crystal	symmetry	case	functional	result
ScIrGa	Pnma	Zn substituting for Ga, 1 in 8	vdW-DF3-opt1	near-Fermi-level density of states (DOS, window half-width ≈ 0.4 eV) 0.550 states/eV per atom
Sc₆P₃As₂Sb	C2/m, monoclinic	neutral vacancy on the Sc sublattice (V_Sc) (next to 2 As, 3 P and 1 Sb), supercell of 36 atoms	r2SCAN meta-GGA	near-Fermi-level density of states (DOS, window half-width ≈ 0.4 eV) 0.245 states/eV per atom
Mn₃AlTe₆	P1, triclinic	P atom occupying a Te lattice site (P_Te) (next to 5 Mn), on 1 of 18 sublattice sites	GGA-PBEsol	near-Fermi-level density of states (DOS, window half-width ≈ 0.4 eV) 0.592 states/eV per atom; spin polarization near the Fermi level -7.39 %; net magnetic moment of the simulation cell (spin only) 27.38 μB; maximum site-projected spin moment 3.430 μB
Ga8As3Sb5	P1	Bi substituting for Sb (site 5 of 5), 1 in 10	r2SCAN+SOC	near-Fermi-level density of states (DOS, window half-width ≈ 0.4 eV) 0.033 states/eV per atom
BaMn₂Al₉	P6/mmm, hexagonal	Sn atom occupying an Al lattice site (Sn_Al) (2-fold site), Sn doping level: 3.7%	GGA-PBEsol	near-Fermi-level density of states (DOS, window half-width ≈ 0.4 eV) 0.491 states/eV per atom; spin polarization near the Fermi level -27.35 %; net magnetic moment of the simulation cell (spin only) 8.192 μB; maximum site-projected spin moment 1.343 μB
YCu4	I4/mmm	-	GGA-PBEsol	near-Fermi-level density of states (DOS, window half-width ≈ 0.4 eV) 0.447 states/eV per atom
MgPt₂Ga	I4/mmm, tetragonal	-	r2SCAN meta-GGA	near-Fermi-level density of states (DOS, window half-width ≈ 0.4 eV) 0.234 states/eV per atom
CaMg₃Al₈	P3m1, trigonal	Sn atom occupying an Al lattice site (Sn_Al) (site 4 of 4), on 1 of 24 sublattice sites	GGA-PBEsol	near-Fermi-level density of states (DOS, window half-width ≈ 0.4 eV) 0.433 states/eV per atom